Calculated properties

[GGA-PBEsol] tetragonal La2Y4SnSiC2 [I4/mmm] (remark: doubtful: the cell and its end members may not have kept one structure): Y6SnSiC2–La6SnSiC2 mixing energy (Fm-3m endmembers as reference) = 38.41 meV/atom